Q: What does one-shot HSE06 on r2SCAN+rVV10 orbitals and geometries give for a vacuum-separated HfO2 (100) slab containing 6 cation planes and constructed from the cubic structure (space group Fm-3m) (2 H2O(ads) per side per cell, cell area 25 Å²) (remark: the same calculation in r2SCAN+rVV10 missed its lab check; the film left that phase as it relaxed, and what it became depends on the search; the bare film was held to its symmetry)?
A: The energy change from the bare film (per H2O taken up, negative if favorable) is -2.390 eV.

Q: What does r2SCAN meta-GGA give for substitutional P on the Ta site in amorphous Ru37Ta37N26 (site average) (remark: not checked against measurements; a learned potential made the glass; only 2 sites gave a value)?
A: The substitution energy (against bulk P and bulk Ta) is 1.56 eV.

Task: estimate the PBE0-D3(BJ)/SMD//B3LYP-D4 result for the aqueous cleavage of the Ge-O bond of Ge(OH)3-OH by F⁻ (3 further explicit waters, etchant at 1 mol/L, associative path) (remark: this method missed its lab check).
Answer: Gibbs energy of the intermediate relative to the separated reactants (adduct, 25 °C) 14.2 kJ/mol, Gibbs energy of the second transition state relative to the separated reactants (Ge-O breaks and 2 H transfers, 25 °C) 65.2 kJ/mol and Gibbs energy of the product complex relative to the separated reactants (25 °C) 38.1 kJ/mol

Q: What does harmonic transition-state theory on optB88-vdW//rev-vdW-DF2 give for the reaction RhF5* → RhF4* + F* on Si-terminated MnP-type RhSi(011) (axes b < a < c) precovered with 7.6 F per nm² (1.58 nm² of surface per periodic cell) (remark: the same calculation in rev-vdW-DF2 missed its lab check on clean surfaces' barriers; the surface itself rearranges; the layer rearranges into a higher form than its reference, and a lower one may exist; an adsorbed state may be short-lived; the search may have missed a lower arrangement of the layer)?
A: The log10 of the forward rate constant in s⁻¹ (200 °C) is 11.9, the log10 of the forward rate constant in s⁻¹ (300 °C) is 12.0 and the log10 of the forward rate constant in s⁻¹ (400 °C) is 12.2.

Task: estimate the RPBE on rescaled r2SCAN geometries result for a suspended (0001)-oriented film, 1.3 nm in thickness, of TaN (space group P-6m2) (ordered array of 6.7 oxygen adatoms per nm² on the upper face of 9 atomic layers ending in tantalum on both sides) (remark: not checked against measurements).
Answer: adsorption energy per O atom (against ½ O2, negative if bound, without zero-point energy) -5.05 eV

Q: What does HSE06 hybrid DFT give for Si_C-F_i in 4H-SiC (space group P63mc) (4H polytype, charge 0, spin 1/2, on the hexagonal site of C, about Cs symmetry, nucleus: Si with 3 C at 1.84 to 1.91 Å, 1 F at 2.07 Å and 1 Si at 2.22 Å, 2.22 Å from the atom with the most spin) (remark: this charge is never the stable one; the isotropic part lacks core polarization)?
A: The principal ²⁹Si hyperfine value (smallest in size) is -32.4 MHz, the principal ²⁹Si hyperfine value (middle in size) is -32.4 MHz and the principal ²⁹Si hyperfine value (largest in size) is -75.3 MHz.

Task: estimate the HSE06 ΔSCF on r2SCAN+rVV10 geometries result for a surface Zr atom (bonded to 6 O, and to O of the adsorbate; 1.3 Å below the adsorbate-free surface's top heavy atom) beside the adsorbed product of the step O-Hf(NEtMe)3* + H2O → O-Hf(NEtMe)2(OH)* + HNEtMe (earlier: Hf(NEtMe)4 binds at O-H and loses NEtMe as HNEtMe) on hydroxylated m-ZrO2(-111) at a bridging OH coverage of 4.5 nm⁻² (surface coverage 0.75 nm⁻²) (remark: its lab check passed, but had no case like this; its calibration, in a metal, may not carry over; the product may have lower forms; less sure, as electrons probably drifted into a level that the hole pulls down; less sure for a transition metal in a compound).
Answer: core-level Zr 3d5/2 binding energy (from the vacuum level of the adsorbate-free surface, calibrated to one measured line) 186.47 eV

Task: estimate the TASK on r2SCAN+rVV10 geometries result for Mo-site-doped 2H-MoS2 (P63/mmc) with an atomic ratio Ta/(Mo + Ta) of 3.12% (5.8×10²⁰ cm⁻³) (layered crystal in bulk form, neutral dopant superlattice, r2SCAN+rVV10 cell parameters of the undoped host, SOC excluded) (remark: not checked against measurements).
Answer: energy of the conduction valley at K relative to the valley between Γ and K (undoped host) -0.072 eV and change on doping in the energy of the conduction valley at K relative to the valley between Γ and K 0.014 eV